Calculated properties

Rb3NaNp2Se6 [C2/m] by r²SCAN+rVV10 -> average QTAIM atomic volume of Rb 28.6 Å³, average QTAIM atomic volume of Na 9.9 Å³, average QTAIM atomic volume of Np 20.6 Å³, average QTAIM atomic volume of Se 39.2 Å³